First-principles data

When YOs2 (P63/mmc) is measured, a = 5.307, c = 8.786 Å (MgZn2 type (C14)). Calculations on C14 YOs2 (P63/mmc) with DFT-r2SCAN yield an a of 5.267 angstrom and a c-axis length of 8.931 angstrom.
Calculations on trigonal In5GaP6 (P31m) with DFT-PBE yield an a of 7.185 angstrom, a c-axis length of 6.810 angstrom, a ρ of 4.526 g/cc, a mean distance to the closest neighbouring atom of 2.497 angstrom and a shortest interatomic distance of 2.406 angstrom.